Simulation summary

RhGeO4 (space group Cmmm, No. 65), uniaxially strained by +1% along [010] / HSE06 (remark: without LO-TO splitting) / highest Γ-point phonon frequency: 820 cm⁻¹
Ti2ZnGa intermetallic (space group I4/mmm, No. 139) / MACE-MPA-0 (machine-learned potential) (remark: without LO-TO splitting) / highest Γ-point phonon frequency: 254 cm⁻¹
Zr6CuIn intermetallic (space group Pm-3, No. 200) / PBEsol (remark: without LO-TO splitting) / highest Γ-point phonon frequency: 244 cm⁻¹
Ca2ZnO2Br2 (space group C2/m, No. 12) / r2SCAN (remark: without LO-TO splitting) / highest Γ-point phonon frequency: 676 cm⁻¹
Ge7Si3 (space group R3m), +2.4% biaxial strain in the (11-20) plane, other dimensions held / r2SCAN (remark: without LO-TO splitting) / highest Γ-point phonon frequency: 443 cm⁻¹
SnSi6C (space group Pm, No. 6) / PBEsol (remark: without LO-TO splitting) / highest Γ-point phonon frequency: 731 cm⁻¹
SrPdAg4 intermetallic (space group P-6m2, No. 187) / PBEsol (remark: without LO-TO splitting) / highest Γ-point phonon frequency: 216 cm⁻¹
ordered Zn0.25Cd0.75S0.25Se0.5Te0.25 (space group Cm, No. 8), +3% [010] uniaxial strain, lateral dimensions fixed / HSE06 (remark: without LO-TO splitting) / highest Γ-point phonon frequency: 255 cm⁻¹
FeCu2Ga4 intermetallic (space group I4/mmm, No. 139), -3% biaxial strain in (100), no Poisson relaxation / MACE-MPA-0 (machine-learned potential) (remark: without LO-TO splitting) / highest Γ-point phonon frequency: 302 cm⁻¹
HfZrCo2Zn intermetallic (space group Imm2, No. 44), uniaxially strained by +2.25% along [010] / r2SCAN (remark: without LO-TO splitting) / highest Γ-point phonon frequency: 252 cm⁻¹
L10 NiPd / PBEsol (remark: without LO-TO splitting) / highest Γ-point phonon frequency: 257 cm⁻¹
cesium lithium bismuth bromide CsLi2BiBr6 (space group R-3, No. 148), biaxially strained by -0.5% in the (10-10) plane / PBEsol (remark: without LO-TO splitting) / highest Γ-point phonon frequency: 257 cm⁻¹
1T-HfSe2 (space group P-3m1), +0.8% uniaxial strain along [1-100] / rev-vdW-DF2 (remark: without LO-TO splitting) / highest Γ-point phonon frequency: 222 cm⁻¹
Lu2Si2O7 (space group C2/m), +1.5% biaxial strain in the (100) plane / r2SCAN (remark: without LO-TO splitting) / highest Γ-point phonon frequency: 1109 cm⁻¹
Si7C (space group Cm, No. 8) / GFN1-xTB (tight binding) (remark: without LO-TO splitting) / highest Γ-point phonon frequency: 504 cm⁻¹
aluminium monosulfide (space group P63/mmc, No. 194), P = 3 GPa / LDA (remark: without LO-TO splitting) / highest Γ-point phonon frequency: 524 cm⁻¹